Calculated properties

crystal, space group, system, method, volume [Å³/atom]
Ga₃InP₄, P3m1, -2.4% biaxial strain in the (10-10) plane, PET-OMat-S (machine-learned potential), 21.5
Ti₂LaCaO₆, R32, -, SevenNet-l3i5 (machine-learned potential), 12.0